Crystal; Space group; System; Functional; Remark; E_form [eV]
Ba2ZrSnO6; P4/mmm; neutral Zr interstitial, 30-atom cell, from the pure elements; PBE; doubtful: it includes the strain energy of another functional's geometry; 7.07
TaAlCSi; R3m; neutral Ta vacancy defect (VTa), 28-atom cell, from the pure elements; MACE-MPA-0 (machine-learned potential); -; 2.62
Ti2HfCN2; P3m1; neutral C interstitial, 24-atom cell, from the pure elements; LDA; doubtful: it includes the strain energy of another functional's geometry; 4.93
TiZrN; Pmn2₁; neutral Zr vacancy defect (VZr), 24-atom cell, from the pure elements; LDA; -; 3.89
SiGe; Cm; neutral Ge vacancy defect (VGe) (site 3 of 4), under -2% of biaxial strain in the (11-20) plane ({110} on the underlying cubic axes), 32-atom cell, Ge-rich; SevenNet-0+D3(BJ) (machine-learned potential); -; 1.06
SnNiAg₂; P4/nmm; neutral Ag vacancy defect (VAg) (13-fold site), 32-atom cell, from the pure elements; PBEsol; -; 0.61
CdZn3S4; P3m1; neutral S vacancy (site 1 of 4), 32-atom cell, from the pure elements; PBEsol; -; 3.78
ZnMg₂STe₂; P3m1; neutral O interstitial (Oᵢ), 24-atom cell, from the pure elements; PBE; doubtful: a reported test of magnetic order or of stability may not show what is said of it; -2.29
Ti₃GeO₈; P2/m; neutral Ti vacancy defect (VTi) (site 2 of 2), 48-atom cell, from the pure elements; PBE; -; 14.09
willemite-II silicon nitride; -; neutral Si vacancy defect (VSi), 28-atom cell, N-rich; PBEsol+D3; doubtful: it includes the strain energy of another functional's geometry; 7.55
Al₃GaN₄; P4̄3m; neutral Al vacancy defect (VAl), 32-atom cell, from the pure elements; PET-OMat-S+D3(BJ) (machine-learned potential); -; 9.76
WGe2SiO8; Immm; neutral Si-on-Ge antisite, 24-atom cell, from the pure elements; PBEsol; doubtful: it includes the strain energy of another functional's geometry; -2.63